Simulation summary

r²SCAN+rVV10 with HSE06 band edges run on BiOI on SnS finished: electron barrier from the lower sheet into the upper = -1.82 eV
r²SCAN+rVV10 run on hexagonal Mg (0001)/orthorhombic RuAs2 (001) finished: shortest distance across = 2.60 Å, interface dipole = -1.06 eV
r²SCAN+rVV10 run on hexagonal Zr (10-10)/orthorhombic Cu3AsS4 (110) finished: shortest distance across = 2.48 Å, interface dipole = -1.05 eV
r²SCAN+rVV10 run on CsCl-type VTc (111)/M-GdNbO4 (010) (remark: this method failed a lab check: work of separation) finished: work of separation = 1.69 J/m²
HSE06 + spin-orbit coupling run on junction between Ga0.3125Al0.6875Sb and CdSe, coherently strained to (110)-oriented GaSb (remark: this method failed a lab check: barrier for electrons) finished: electron barrier from the first layer into the second = -1.25 eV
r²SCAN+rVV10 run on B3 BeTe (100)/orthorhombic Ag2O3 (010) finished: work of separation = 4.54 J/m², shortest distance across = 1.43 Å, interface dipole = 0.187 eV
r2SCAN meta-GGA run on Mo2N in I41/amd, (105) surface finished: surface energy = 2.42 J/m2
r²SCAN+rVV10 with HSE06 band edges run on trigonal SrSb2O6 (10-12) grown on t-ZrO2 (100) finished: valence offset (film less substrate) = -0.710 eV, conduction offset (film less substrate) = -1.55 eV